Task: estimate the TASK on r2SCAN+rVV10 geometries result for a zero-bias MIM junction of FE Hf0.5Zr0.5O2(001) (Pca2_1) with Mo(110) on both sides (thickness 8 cation planes, ordered alloy, bcc Mo electrodes strained onto the film, abrupt single-domain, P with respect to cubic fluorite, top interface with its first electrode layer replaced by Ru, P directed toward the top) (remark: the same calculation in HSE06 missed its lab check; an electrode reconstructed).
Answer: electron injection barrier at the electrode from which the polarization points away 2.06 eV, Φ_n (P pointing toward the interface) 2.99 eV, Φ_p (P pointing away from the interface) 3.31 eV and p-type Schottky barrier with polarisation pointing towards the interface 2.37 eV

Task: estimate the PBEsol on r2SCAN+rVV10 geometries result for a shorted capacitor of wurtzite Al0.86B0.14N (0001) between Pt(111) electrodes (8 cation planes thick, ordered alloy with zigzag chains of the rarer cation, fcc Pt strained to fit the film, abrupt single-domain model) (remark: the same calculation in HSE06 missed its lab check; an electrode reconstructed).
Answer: electron injection barrier at the electrode from which the polarization points away 3.33 eV, Φ_n (P pointing toward the interface) 3.29 eV, Φ_p (P pointing away from the interface) 1.13 eV and p-type Schottky barrier with polarisation pointing towards the interface 1.17 eV